Pb₃SnSe₄ (100) surface (space group No. 139), t_film = 9.1 Å
functional: LDA
electron affinity χ: 4.10 eV

InAl₂NAs₂ (010) surface (space group No. 8), t_film = 7.5 Å
functional: r²SCAN+D3(BJ)
electron affinity χ: 3.73 eV

HgSnS (112̄0) surface (space group No. 156), t_film = 3.9 Å
functional: HSE12
electron affinity χ: 3.51 eV

AcZnPO (100) surface (space group No. 129), t_film = 6.1 Å
functional: mBEEF
electron affinity χ: 2.88 eV